DFT results

RbTl$_{2}$VF$_{6}$ [P2$_{1}$/c, no. 14] by r2SCAN+U => shortest V–F bond length 1.93 Å, shortest Tl–F bond length 2.64 Å, shortest Rb–F bond length 2.73 Å